First-principles data

Formula & Symmetry & Case & Method & Remark & Result \\
\hline
Si3N4 & - & recoiling Si atom, β-Si3N4 structure, bonded to 4 N, 182-atom cell at 0 K, kicked along [0.23 0.03 -0.26 1], 60° from pointing at a bonded neighbour, on a line that passes 1.2 Å from the N atom 3.4 Å ahead, one trajectory after a recoil of 35.7 eV & PBEsol on r2SCAN geometries & not checked against measurements; run without spin, though a magnetic state lies lower & total formation energy of the relaxed residual defects 13.69 eV \\
HfO$_{2}$ & - & recoil event initiated on the hafnium sublattice, monoclinic baddeleyite structure, axes a < b < c, β = 99°, bonded to 7 O, 192-atom cell at 0 K, kicked along [1 0.27 -0.19], 39° from pointing at a bonded neighbour, on a line that passes 0.9 Å from the O atom 4.3 Å ahead, one trajectory after a recoil of 11.9 eV & r2SCAN & not checked against measurements & total formation energy of the relaxed residual defects 2.84 eV \\
SiC & F-43m & recoiling C atom, bonded to 4 Si, 184-atom cell at 0 K, kicked along [1 0.08 0.09], 55° from pointing at a bonded neighbour, on a line that passes 0.5 Å from the C atom 4.3 Å ahead, one trajectory after a recoil of 22.6 eV & r2SCAN & not checked against measurements & total formation energy of the relaxed residual defects 11.70 eV \\
Al$_{2}$O$_{3}$ & - & recoil event initiated on the oxygen sublattice, corundum-type, single 35.7 eV recoil event in a cell of 190 atoms at 0 K, primary knock-on atom bonded to 4 Al, launched ~3° off [0001] and 49° off the vector to a bonded neighbour, aimed to miss the O atom 4.3 Å ahead by 0.3 Å & r2SCAN & not checked against measurements & total formation energy of the relaxed residual defects 11.46 eV \\
AlN & P6$_{3}$mc, hexagonal & recoil event initiated on the nitrogen sublattice, B4 (wurtzite) structure, knock-on atom with 4 bonds to Al, 192-atom box at 0 K, impulse about 3° from directly away from one first neighbour and 68° from directly towards a first neighbour, at 106° to the c axis, N atom at forward distance 4.1 Å and lateral offset 1.4 Å, one simulation with 22.6 eV initial kinetic energy & PBEsol on r2SCAN geometries & not checked against measurements & total formation energy of the relaxed residual defects 8.95 eV \\
SiO2 & - & recoiling O atom, α-quartz structure, bonded to 2 Si, 180-atom cell at 0 K, kicked along [-0.02 0.02 0.01 -1], 43° from pointing at a bonded neighbour, on a line that passes 1.1 Å from the Si atom 1.2 Å ahead, one trajectory after a recoil of 22.6 eV & RPBE on r2SCAN geometries & not checked against measurements & total formation energy of the relaxed residual defects 9.17 eV \\
SiGe & F-43m & recoiling Ge atom, bonded to 4 Si, 144-atom cell at 0 K, kicked along [-0.2 -1 -0.57], 29° from pointing at a bonded neighbour, on a line that passes 1.2 Å from the Si atom 2.1 Å ahead, one trajectory after a recoil of 22.6 eV & r2SCAN & not checked against measurements & total formation energy of the relaxed residual defects 7.02 eV \\
MgO & Fm$\bar{3}$m, cubic & recoil event initiated on the magnesium sublattice, 184-atom simulation box at 0 K, 6 bonded O neighbours, impulse along [-0.03 0.87 1] at 41° to the direction towards one of them, Mg atom 3.0 Å forward along the recoil axis and 0.2 Å off it & r2SCAN molecular dynamics & not checked against measurements; may depend on the cell's size, as an interstitial ended nearer an image of its vacancy & stored defect energy after relaxation (39.1 eV PKA) 9.89 eV \\